{"compound": "InGaPSb", "space_group": "R3m", "system": "+3.6% uniaxial strain along [0001]", "method": "r²SCAN", "density of states within about 0.2 eV of the Fermi energy [states/eV per atom]": 0.074, "energy relative to the unstrained structure [meV per atom]": 11.29, "uniaxial stress σ (positive in tension) [GPa]": 3.618}
{"compound": "PdNi2Sn4", "space_group": "R-3m", "system": "at 12 GPa", "method": "HSE12", "density of states within about 0.2 eV of the Fermi energy [states/eV per atom]": 0.228}
{"compound": "Mg3Pt2Au", "space_group": "P4/mmm", "system": "+1.5% biaxial strain in the (110) plane", "method": "PBEsol", "density of states within about 0.2 eV of the Fermi energy [states/eV per atom]": 0.247, "energy relative to the unstrained structure [meV per atom]": 3.904, "average in-plane stress (σ_xx + σ_yy)/2 (tensile > 0) [GPa]": 2.494}
{"compound": "Ir3Au", "space_group": "R-3m", "system": "+1% biaxial strain in the (0001) plane", "method": "TASK", "density of states within about 0.2 eV of the Fermi energy [states/eV per atom]": 0.854, "average Fermi velocity [10⁵ m/s]": 5.659}
{"compound": "ruthenium aluminide", "space_group": "Cmme", "method": "HSE06", "density of states within about 0.2 eV of the Fermi energy [states/eV per atom]": 0.517}
{"compound": "TlInS", "space_group": "Cmcm", "method": "LDA", "density of states within about 0.2 eV of the Fermi energy [states/eV per atom]": 0.163}
{"compound": "ZrAu2", "space_group": "I4/mmm", "method": "LDA (VWN)", "density of states within about 0.2 eV of the Fermi energy [states/eV per atom]": 0.547, "average Fermi velocity [10⁵ m/s]": 2.524}
{"compound": "ZrTaMoSi6", "space_group": "P2", "method": "r²SCAN", "density of states within about 0.2 eV of the Fermi energy [states/eV per atom]": 0.273}
{"compound": "hafnium digermanide", "space_group": "Cmcm", "system": "-1.5% biaxial strain in the (001) plane", "method": "r²SCAN", "density of states within about 0.2 eV of the Fermi energy [states/eV per atom]": 0.246, "energy relative to the unstrained structure [meV per atom]": 5.610, "average in-plane stress (σ_xx + σ_yy)/2 (tensile > 0) [GPa]": -3.434}
{"compound": "Ag2AuSn2", "space_group": "P3m1", "system": "at 3 GPa", "method": "WC", "remark": "doubtful: the cells may differ in a second way, such as a distortion that only some of them made, so their differences needn't come from the stated change", "density of states within about 0.2 eV of the Fermi energy [states/eV per atom]": 0.367}
{"compound": "Ru3CoNi2", "space_group": "Pmmm", "method": "PBEsol", "density of states within about 0.2 eV of the Fermi energy [states/eV per atom]": 1.332, "degree of spin polarisation around E_F [%]": -9.21, "G_Hill [GPa]": 143.9, "Young's modulus (Voigt–Reuss–Hill average) [GPa]": 370.1, "largest atomic spin magnetic moment [μB]": 0.956, "Poisson's ratio (Voigt–Reuss–Hill average)": 0.286}
{"compound": "Zr2VAl3", "space_group": "R-3m", "method": "PBEsol", "density of states within about 0.2 eV of the Fermi energy [states/eV per atom]": 1.010, "degree of spin polarisation around E_F [%]": -2.03, "G_Hill [GPa]": 84.53, "Young's modulus (Voigt–Reuss–Hill average) [GPa]": 207.7, "elastic stiffness coefficient c11 [GPa]": 231.9, "elastic stiffness coefficient c12 [GPa]": 67.59}